Within HSE06, neutral Vac$_{Mg}$ in trigonal MgPbSnS$_{3}$ (P3m1) (simulation box of 24 atoms) is found to have a calculated largest energy gap near the Fermi level of 1.147 eV and a calculated HOMO-LUMO gap of 1.147 eV. A (11-20) slab of rhombohedral HfTiV$_{2}$N$_{4}$ (R3m) (4.5-Å-thick slab) was studied in PBEsol, where its density of states within about 0.2 eV of the Fermi energy equals 0.661 states/eV per atom. A (010) slab of monoclinic Ni$_{7}$Al$_{3}$ (C2/m) (3.6-Å-thick slab) was studied in optPBE-vdW, where its density of states within about 0.2 eV of the Fermi energy equals 1.045 states/eV per atom. Neutral Vac$_{In}$ (next to 1 Ag, 12 Cu and 3 In) in monoclinic AgCu$_{8}$In$_{3}$ (Cm) (simulation box of 36 atoms) was studied in r2SCAN, where its mean outward displacement of first-shell atoms from the defect site equals -0.053 angstrom and its greatest distance moved by any host atom equals 0.368 angstrom. Within TM, neutral Vac$_{U}$ in AuCu3-type UPb$_{3}$ (simulation box of 32 atoms) (remark: not the ground state) is found to have a density of states within about 0.4 eV of the Fermi energy of 1.698 states/eV per atom, a spin polarization P close to the Fermi level of 62.07 %, a M$_{tot}$ per cell of 18.74 μ_B and a highest spin magnetic moment among all atomic sites of 2.530 μ_B. Within r²SCAN+rVV10, Mn$_{Si}$ in wurtzite-stannite Cu$_{2}$HgSiS$_{4}$ (1 of 4 replaced) is found to have a M$_{tot}$ per cell of 3 μ_B and a highest spin magnetic moment among all atomic sites of 3.654 μ_B. A (110) slab of cubic TaNbWMo (F-43m) (9.1-Å-thick slab) was studied in r2SCAN, where its density of states within about 0.2 eV of the Fermi energy equals 0.840 states/eV per atom. Si$_{Ga}$ (site 1 of 2) in monoclinic Sr$_{3}$GaSb$_{3}$ (P2$_{1}$/c) (1 of 8 replaced) was studied in PBEsol, where its calculated largest energy gap near the Fermi level equals 0.222 eV and its calculated HOMO-LUMO gap equals 0.000 eV. A (001) slab of tetragonal Au$_{5}$Sn$_{4}$ (I4/m) (8.1-Å-thick slab) was studied in optB88-vdW (remark: doubtful), where its density of states within about 0.2 eV of the Fermi energy equals 0.411 states/eV per atom. A (001) slab of orthorhombic NbRh (Pmma) (14.4-Å-thick slab) was studied in r2SCAN, where its work function equals 4.35 eV. monoclinic Tl$_{3}$InTe$_{2}$ (Cm) was studied in r2SCAN (remark: doubtful: it includes the strain energy of another functional's geometry), where its formation energy equals -0.31 eV/atom. Neutral Vac$_{Ir}$ in orthorhombic TaMoIr$_{2}$Co$_{4}$ (Amm2) (simulation box of 32 atoms) was studied in r2SCAN, where its density of states within about 0.4 eV of the Fermi energy equals 0.701 states/eV per atom, its spin polarization P close to the Fermi level equals -25.24 %, its M$_{tot}$ per cell equals 13.25 μ_B and its highest spin magnetic moment among all atomic sites equals 1.310 μ_B.